Computed values

We ran transition-state theory on RPBE//r2SCAN+rVV10 on the reaction TiCl3* → TiCl2* + Cl* (further dissociation; following TiCl4 → TiCl3* + Cl*; the grafted Ti is bonded to two O of the surface) on clean monoclinic HfO₂(-111) (lateral cell area of 1.31 nm²) (remark: not checked against measurements) and found that its log10(k/s⁻¹) at 100 °C is 11.8, its log10(k/s⁻¹) at 200 °C is 11.9, its log10(k/s⁻¹) at 300 °C is 12.0 and its log10(k/s⁻¹) at 400 °C is 12.1.
When the reaction O-GeF3* + H2O → O-GeF2(OH)* + HF (co-reactant's ligand exchange; following O-H* + GeF4 → O-GeF3* + HF; the grafted Ge is bonded to one O of the surface) on α-cristobalite SiO₂(101) slab with 4.9 single Si–OH groups per square nanometer of surface (lateral cell size 1.63 nm²) is calculated with transition-state theory on rev-vdW-DF2//r2SCAN+rVV10 (remark: r2SCAN+rVV10 missed its lab check on barriers; a higher saddle may lie on the way; the products lie above the transition state), the log10 of the rate constant (s⁻¹) for reaction from the adsorbed state at 400 °C is 10.0.
We ran transition-state theory on r2SCAN+rVV10 on the reaction H* + H* → H2(g) (recombinative desorption) at two top atoms that face each other across a trough (In-H and N-H) on otherwise adsorbate-free InN(10-10) surface (lateral cell area of 1.61 nm²) (remark: this method missed its lab check on barriers) and found that its log10(k/s⁻¹) at 400 °C is 2.0, its log10(k/s⁻¹) at 550 °C is 4.0 and its log10(k/s⁻¹) at 700 °C is 5.4.
When the etch step (*N)2(*NH)Si(NH2) + HF(g) + HF(g) → (*N)(*NH)SiF(NH2) + *NH + HF(g) (HF breaking the Si-N back bond (to *N), with a second HF as the proton's relay) on β-Si₃N₄(0001) with surface densities of 6.0 NH₂/nm² and 6.0 NH/nm² (A = 1.50 nm² per surface cell) is calculated with transition-state theory on rev-vdW-DF2//r2SCAN+rVV10 (remark: r2SCAN+rVV10 missed its lab check on barriers; a higher saddle may lie on the way; the products lie above the transition state; the saddle covers only a later part of the step), the log10 of the rate constant (s⁻¹) from the adsorbed state at 25 °C is -21.6, the log10 of the rate constant (s⁻¹) from the adsorbed state at 250 °C is -7.0 and the log10 of the rate constant (s⁻¹) from the adsorbed state at 600 °C is 0.9.
When the reaction CH3* + H* → CH4(g) (recombinative desorption) at neighbouring atoms of two dimers in one row (Ge-CH3 and Ge-H) on otherwise H-covered Ge(001)-2×1 (2.56 nm² cell) is calculated with transition-state theory on HSE06-D3(BJ)//r2SCAN+rVV10 (remark: r2SCAN+rVV10 missed its lab check on barriers), the log10(k/s⁻¹) at 300 °C is -9.3, the log10(k/s⁻¹) at 400 °C is -6.0 and the log10(k/s⁻¹) at 500 °C is -3.5.
We ran transition-state theory on RPBE//r2SCAN+rVV10 on the reaction C5H5* → C5H4* + H* (ligand's decomposition on a metal; following CpH → C5H5* + H) on bare Cu(111) (0.88 nm² cell) and found that its log10(k/s⁻¹) at 100 °C is -10.9, its log10(k/s⁻¹) at 200 °C is -5.9, its log10(k/s⁻¹) at 300 °C is -2.5 and its log10(k/s⁻¹) at 400 °C is -0.2.
We ran transition-state theory on RPBE//r2SCAN+rVV10 on the reaction GeCl3* → GeCl2* + Cl* (decomposition of an adsorbed fragment; the group's Cl moves to a surface Si atom that is two bonds from its site, and its Ge atom bonds to a surface Si atom that is two bonds from its site) at the two atoms of one dimer (Si-GeCl3 and Si-Cl) on otherwise bare Si(001)-(2×1) (lateral cell area of 2.36 nm²) (remark: r2SCAN+rVV10 missed its lab check on barriers; may be too high, as neighbouring dimers tilt alike at a saddle; the path was followed in a higher electronic state; the surface rearranged as it relaxed) and found that its decadic logarithm of the kinetic constant in 1/s from the starting configuration of the reaction path at 400 °C is 11.5, its decadic logarithm of the kinetic constant in 1/s from the starting configuration of the reaction path at 600 °C is 11.8, its decadic logarithm of the kinetic constant in 1/s from the starting configuration of the reaction path at 800 °C is 12.1 and its decadic logarithm of the kinetic constant in 1/s from the starting configuration of the reaction path at 1000 °C is 12.2.
When the etch step *RuO3 + *O → RuO4(g) (the Ru is an adatom, and takes O from the terrace) on Ru(10-10) with 1.1 O per nm² on its terrace (0.92 nm² cell) is calculated with transition-state theory on rev-vdW-DF2//r2SCAN+rVV10 (remark: not checked against measurements; a higher saddle may lie on the way; its electronic state is in doubt; r2SCAN+rVV10's magnetism here may be an artefact; the products lie above the transition state; the saddle may be that of another motion), the log10(k/s⁻¹) for barrier crossing at 25 °C is 1.7, the log10(k/s⁻¹) for barrier crossing at 250 °C is 6.5 and the log10(k/s⁻¹) for barrier crossing at 600 °C is 9.0.
We ran transition-state theory on r2SCAN+rVV10 on the reaction O-Ti(NMe2)3* → O-Ti(NMe2)(NMeCH2)* + HNMe2 (hydrogen transfer between ligands; following O-H* + Ti(NMe2)4 → O-Ti(NMe2)3* + HNMe2; the grafted Ti is bonded to one O of the surface) on hydroxylated anatase TiO₂(001) with 4.7 terminal OH/nm² (lateral cell area of 1.28 nm²) (remark: not checked against measurements; the products lie above the transition state; the starting surface has a lower form) and found that its log10(k/s⁻¹) at 100 °C is -8.2, its log10(k/s⁻¹) at 200 °C is -3.8, its log10(k/s⁻¹) at 300 °C is -1.0 and its log10(k/s⁻¹) at 400 °C is 1.0.
We ran transition-state theory on RPBE//r2SCAN+rVV10 on the reaction O-InMe(dmp)* + H2O → O-In(OH)(dmp)* + CH4 (co-reactant's ligand exchange; following O-H* + InMe2(dmp) → O-InMe(dmp)* + CH4; the grafted In is bonded to one O and one OH of the surface; dmp = 3-dimethylaminopropyl) on hydroxylated wurtzite ZnO(0001) surface with a bridging OH density of 5.6 nm⁻² (lateral cell area of 1.08 nm²) (remark: r2SCAN+rVV10 missed its lab check on barriers; a higher saddle may lie on the way; other bonds change too; the polar slab has an unscreened field; the reference surface relaxed to a lower form) and found that its log10 of the rate constant in s⁻¹ from the adsorbed state at 400 °C is 7.4.
When the etch step (*Si)GeCl3 + Cl(g) → *Si• + GeCl4(g) (Cl• breaking the last Ge-Si back bond, from the Ge side; once the site has reacted with 2 Cl2) on Si₀.₅Ge₀.₅(100)-(2×1) with one Cl per dimer atom (starting geometry around one Ge atom: Ge-Cl bonds of 2.17, 2.17 and 2.17 Å, Ge-Si bond of 2.52 Å, in a cell of 1.22 nm²) is calculated with transition-state theory on rev-vdW-DF2//r2SCAN+rVV10 (remark: r2SCAN+rVV10 missed its lab check on barriers; includes the strain of a crowded layer; one random arrangement of the alloy; semilocal DFT tends to lower or remove radicals' barriers), the log10 of the rate constant (s⁻¹) from the adsorbed state at 25 °C is 8.7, the log10 of the rate constant (s⁻¹) from the adsorbed state at 250 °C is 10.2 and the log10 of the rate constant (s⁻¹) from the adsorbed state at 600 °C is 11.1.
When the reaction PH2* → PH* + H* (decomposition of an adsorbed fragment; the group's H moves to a surface Si atom that is two bonds from its site) at the two atoms of one dimer (Si-PH2 and Si-H) on otherwise clean Si(001)-2×1 with one C atom substituted at the nearest equivalent top-layer site that is not bonded to the site (lateral cell area of 2.36 nm²) is calculated with transition-state theory on HSE06-D3(BJ)//r2SCAN+rVV10 (remark: r2SCAN+rVV10 missed its lab check on barriers; a bare dimer is flat rather than buckled in some state), the log10(k/s⁻¹) at 400 °C is 5.1, the log10(k/s⁻¹) at 600 °C is 6.8, the log10(k/s⁻¹) at 800 °C is 7.9 and the log10(k/s⁻¹) at 1000 °C is 8.6.
When the reaction O-H* + In(NMe2)3 → O-In(NMe2)2* + HNMe2 (first ligand exchange) on hydroxylated β-Ga₂O₃(010) with a terminal-OH coverage of 5.8 per nm² and a bridging-OH coverage of 5.8 per nm² (lateral cell area of 1.37 nm²) is calculated with transition-state theory on rev-vdW-DF2//r2SCAN+rVV10 (remark: r2SCAN+rVV10 missed its lab check on barriers; a barrierless path may exist; a more strongly bound state lies off this path), the log10 of the rate constant in s⁻¹ from the adsorbed state at 100 °C is 11.8.
We ran transition-state theory on HSE06-D3(BJ)//r2SCAN+rVV10 on the etch step *GaF2 + HF(g) → *GaF2-F + H (on 1 As), where F is shared with Ga (HF splitting its H-F bond; once the site has reacted with 2 HF) on GaAs(110) (clean surface) (1.35 nm² slab model) (remark: not checked against measurements; a barrierless path may exist; the molecule first splits at other atoms) and found that its lg k, k in s⁻¹, from an intermediate at 25 °C is 3.0, its lg k, k in s⁻¹, from an intermediate at 250 °C is 6.9 and its lg k, k in s⁻¹, from an intermediate at 600 °C is 9.0.
When the reaction PHC(CH3)3* → PH* + H* + CH2C(CH3)2(g) (β-hydride elimination; the group's β H atom goes to a surface Sb atom that is three or more bonds from its site) at two bonded surface atoms (Ga-PHC(CH3)3 and Sb-H) on otherwise adsorbate-free GaSb(110) surface (lateral cell area of 1.58 nm²) is calculated with transition-state theory on r2SCAN+rVV10 (remark: not checked against measurements; a lower path may exist; the products lie above the transition state), the decadic logarithm of the kinetic constant in 1/s from the starting configuration of the reaction path at 400 °C is -5.8, the decadic logarithm of the kinetic constant in 1/s from the starting configuration of the reaction path at 550 °C is -2.0 and the decadic logarithm of the kinetic constant in 1/s from the starting configuration of the reaction path at 700 °C is 0.6.
When the reaction F* + H* → HF(g) (recombinative desorption) at two top atoms that face each other across a trough (Ge-F and Sn-H) on otherwise H-covered Ge(110) (1.36 nm² cell) is calculated with transition-state theory on HSE06-D3(BJ)//r2SCAN+rVV10 (remark: r2SCAN+rVV10 missed its lab check on barriers; the products lie above the transition state), the log10(k/s⁻¹) at 300 °C is 2.3, the log10(k/s⁻¹) at 400 °C is 3.9 and the log10(k/s⁻¹) at 500 °C is 5.0.